Calculated properties

DFT (LDA) run on Al3 As7 B2 In2 (R3m, #160), biaxial ε_∥ = -2%, (0001) plane finished: calculated band gap = 0.00 eV